With ωB97M-V/SMD//B3LYP-D4, we obtain for the second transition state in the aqueous cleavage of the Si-H bond of SiH2(CH3)-H (a cluster model of hydrogen-rich SiC or SiCO) by OH⁻ (3 further explicit waters, etchant at 1 mol/L, associative path; at this point: Si-H breaks) a Si-H Wiberg bond order (bond to the leaving group) of 0.16, an intrinsic atomic orbital charge on the central Si of 1.16 e and an intrinsic atomic orbital charge on the leaving H of -0.53 e.
Calculations on an O atom (bonded to 2 In and 2 Zn; 2.50 Å from the defect) at an O vacancy holding one H (charge +1; as H on metal; the missing O was bonded to 3 In and 1 Zn; nearest metals In at 1.8 Å, In at 2.0 Å, Zn at 2.2 Å, In at 2.4 Å and In at 3.4 Å) in In-Zn-O in the amorphous phase (In:Zn at. ratio 5:1) with HSE06 on r2SCAN geometries (remark: such values missed their lab check; a learned potential made the glass; includes a lasting rearrangement of the glass; the sign means little, as η is near 1) yield a quadrupole coupling C_Q of ¹⁷O of -3.22 MHz.